When In2AlPAs2 [Imm2] is calculated with BLYP, the hole eff. mass (directional harmonic avg.) is 0.104 m_0.